First-principles data

Compound; Case; Method; Remark; Result
initially clean buckled-dimer Si(100)-p(2×2) with 13.5 F atoms added per nm²; one impact of a neutral 15 eV Ar atom, along the surface normal, aiming point 0.1 Å from the uppermost Si atom, trajectory missing F 0.8 Å above the top by 1.30 Å and F 0.6 Å above the top by 1.50 Å, 0 K slab, depth d > 0 below the host's highest atom, d < 0 above it; r2SCAN molecular dynamics; one trajectory, not a mean; "projectile depth at 75.4 fs -2.18 Å; projectile depth at 96.4 fs -2.76 Å; projectile depth at 117.4 fs -3.34 Å"
two-dimensional WSe₂ monolayer; one impact of a neutral 5 eV H atom, incident normally, aimed 0.1 Å from the top W atom, path 1.84 Å from an outermost Se and 1.87 Å from another outermost Se, slab at 0 K, depth is distance below the host's highest atom, negative above it; r2SCAN molecular dynamics; one trajectory, not a mean; "projectile depth at 12.1 fs 0.45 Å; projectile depth at 14.5 fs -0.19 Å; projectile depth at 16.7 fs -0.82 Å; projectile depth at 18.8 fs -1.44 Å; projectile depth at 20.9 fs -2.06 Å; projectile depth at 23 fs -2.68 Å"
bare Mo(110) surface; one impact of a neutral 25 eV He atom, at normal incidence, aiming point 0.1 Å from the highest Mo atom, line of incidence 0.10 Å from surface Mo and 1.47 Å from Mo at a depth of 2.1 Å, substrate at 0 K, depths relative to the highest substrate atom, positive into the substrate; r2SCAN molecular dynamics; one trajectory, not a mean; "projectile depth at 11.8 fs -1.74 Å; projectile depth at 13.8 fs -2.38 Å; projectile depth at 15.9 fs -3.01 Å"
amorphous SiO2 with 1.4 free OH per nm²; one impact of a neutral 50 eV Ar atom, incident at 55° from the normal, on a line that passes 1.36 Å from O 3.6 Å below the top and 1.60 Å from O 4.2 Å below the top, slab at 0 K, depths below the host's highest atom, negative above it; r2SCAN molecular dynamics; "one trajectory, not a mean; a learned potential made the glass"; projectile depth at 508.3 fs -0.18 Å